Computed values

the gas-phase dissociation Zr(NH2)(NMe2)2⁻ → Zr(NMe2)2 + NH2⁻ / ωB97M-V//ωB97X-D3(BJ) (remark: not checked against measurements; a ground state's spin is unsure; spin-contaminated) / dissociation energy D_0 3.84 eV